| Crystal | Space group | Theory | Remark | Heat of formation [eV per atom] |
|---|---|---|---|---|
| RuIr | Pm-3m | PBE | - | 0.6 |
| PdCuCo4 | P4/mmm | PBE | - | 0.7 |
| RuCo | Pm-3m | PBEsol | - | 0.4 |
| triclinic ordered Si1.25Ge1.75P4 | P1 | PBE | - | 0.1 |
| tetragonal Ga2NP | P-4m2 | PBE | - | -0.2 |
| SrGeO3 | R32 | MACE-MPA-0 (machine-learned potential) | - | -2.1 |
| trigonal CoCuSbAs | P3m1 | PBE | - | 0.0 |
| ScZrVMn | Pmmm | PBE | not the ground state | 0.1 |
| trigonal Pb2Si4CGe5 | P3m1 | PET-OMat-S (machine-learned potential) | - | 0.4 |
| orthorhombic In2BP2As | Imm2 | PBEsol | - | -0.1 |
| hexagonal PdIrGe | P6_3/mmc | PBE | doubtful: it includes the strain energy of another functional's geometry | -0.1 |
| hexagonal ordered Ga0.5Al0.5BN2 | P-6m2 | MACE-MPA-0 (machine-learned potential) | doubtful: it includes the strain energy of another functional's geometry | -0.2 |